Calculated properties

crystal & system & theory & remark & thermochemical threshold energy at 0 K [eV] \\
\hline
gas-phase dissociative electron attachment e⁻ + Ir(dmae) → Ir⁻ + dmae & dmae: 2-dimethylaminoethoxo & r2SCAN-D4//ωB97X-D3(BJ) & not checked against measurements & 1.66 \\